{"compound": "MgO", "system": "(001) film, about 8 Å thick, with Zn for the outermost Mg", "method": "DFT (r2SCAN)", "E_vac − E_CBM [eV]": 3.07}
{"compound": "InGaAl2P4 (11-20) surface", "space_group": "#156", "system": "5.9-Å-thick slab", "method": "DFT-PBE", "remark": "doubtful: it includes the strain energy of another functional's geometry", "specific surface energy [J/m2]": 0.73}
{"compound": "YTaO4 (100) surface", "space_group": "#4", "system": "15.3-Å-thick slab", "method": "DFT (r2SCAN)", "specific surface energy [J/m2]": 1.28}
{"compound": "B2 CoFe", "space_group": "Pm-3m", "system": "(110) surface, 11.9 Å film", "method": "PW91", "remark": "doubtful: it includes the strain energy of another functional's geometry", "specific surface energy [J/m2]": 2.23}